Calculated properties

Formula; Space group; Case; Method; Remark; Result
orthorhombic Y₅ScFe₂O₂; Amm2; in the Y₅ScGa₂O₂ lattice; DFT (PBEsol); doubtful; "density of states within about 0.2 eV of the Fermi energy 0.923 states/eV per atom; DOS spin polarization near E_F -5.89 %; highest spin moment of any atom 1.869 μ_B"
tetragonal CrSn₃; I4/mmm; -; DFT (PBEsol); -; "density of states within about 0.2 eV of the Fermi energy 0.511 states/eV per atom; DOS spin polarization near E_F 12.22 %; highest spin moment of any atom 3.978 μ_B"
rhombohedral Ti₂SiN; R-3m; -; DFT (r2SCAN); -; "density of states within about 0.2 eV of the Fermi energy 0.645 states/eV per atom; Fermi velocity averaged over the Fermi surface 4.246 10⁵ m/s"
trigonal MnFe₂Co₄Pt₂; P3m1; -; rev-vdW-DF2; -; "density of states within about 0.2 eV of the Fermi energy 1.361 states/eV per atom; DOS spin polarization near E_F -36.02 %; highest spin moment of any atom 2.645 μ_B"
orthorhombic NbCu₃Al; Cmcm; uniaxial strain ε = +0.75% along [001]; HSE12; -; density of states within about 0.2 eV of the Fermi energy 0.302 states/eV per atom
cubic NbNi₅; F-43m; at a pressure of 6 GPa; SCAN; -; density of states within about 0.2 eV of the Fermi energy 0.681 states/eV per atom
tetragonal Hf₃VCo₄; P4/mmm; -; DFT (PBEsol); -; "density of states within about 0.2 eV of the Fermi energy 1.135 states/eV per atom; DOS spin polarization near E_F 7.70 %; highest spin moment of any atom 0.928 μ_B; orbital moment of the most magnetic element 0.049 μ_B; polycrystalline shear modulus in the Voigt-Reuss-Hill approximation 48.54 GPa; Hill Young's modulus E_H 132.5 GPa"
cubic Mg₂Sc₆O; Fm-3m; at a pressure of 4.5 GPa; DFT (PBEsol); -; density of states within about 0.2 eV of the Fermi energy 1.023 states/eV per atom
rhombohedral Fe₃AlN₄; R3m; -; DFT (LDA); -; "density of states within about 0.2 eV of the Fermi energy 0.701 states/eV per atom; highest spin moment of any atom 0.001 μ_B"
monoclinic Ti₂PtSe₆; C2/m; at a pressure of 1.5 GPa; HSE06+D3(BJ); -; density of states within about 0.2 eV of the Fermi energy 0.043 states/eV per atom
monoclinic NbPt₂Se₄Te₂; Cm; uniaxial strain ε = +0.5% along [010]; rev-vdW-DF2; -; "density of states within about 0.2 eV of the Fermi energy 0.479 states/eV per atom; strain-induced change in total energy 0.168 meV per atom; longitudinal stress in uniaxial tension (+) or compression (−) 0.429 GPa"
orthorhombic La₃Li₂Sn₂; Immm; in the La₃Zn₂Sn₂ lattice; vdW-DF; -; density of states within about 0.2 eV of the Fermi energy 1.055 states/eV per atom
PdCoNi4; Pmmm; -; GAM; -; "density of states within about 0.2 eV of the Fermi energy 1.503 states/eV per atom; DOS spin polarization near E_F -80.54 %; highest spin moment of any atom 2.001 μ_B; spin-orbit-induced magnetic anisotropy energy (positive for an easy axis) 0.063 meV per atom; volumetric magnetocrystalline anisotropy K_mc (positive for easy axis, negative for easy plane) 0.850 MJ/m³; orbital moment of the most magnetic element 0.102 μ_B"
LaHgGa; P63/mmc; -; r²SCAN+D3(BJ); -; density of states within about 0.2 eV of the Fermi energy 0.622 states/eV per atom
tetragonal MnPt₅Ga₄; P4/mmm; -; WC; -; "density of states within about 0.2 eV of the Fermi energy 0.356 states/eV per atom; DOS spin polarization near E_F -2.86 %; highest spin moment of any atom 3.632 μ_B"
tetragonal MgTaOs₂; P4/mmm; -; PBEsol+SOC; -; "density of states within about 0.2 eV of the Fermi energy 0.662 states/eV per atom; Fermi velocity averaged over the Fermi surface 3.877 10⁵ m/s; polycrystalline shear modulus in the Voigt-Reuss-Hill approximation 108.5 GPa; Hill Young's modulus E_H 277.6 GPa; c11 362.8 GPa; c12 171.2 GPa"